Computed values

formula & space group & functional & remark & enthalpy of mixing ΔH_mix from the P4/mmm end members Ca2SnBi and Ba2SnBi [meV/atom] \\
\hline
Bi2Sn2CaBa3 & Fmmm & GGA-PBEsol & doubtful: the cell and its end members may not have kept one structure & 33.23 \\
BiSnCaBa & Pmmm & r²SCAN & doubtful: the cell and its end members may not have kept one structure & 62.27 \\
BaCa3Sn2Bi2 & Fmmm & PET-OMat-S (machine-learned potential) & doubtful: the cell and its end members may not have kept one structure & 42.80 \\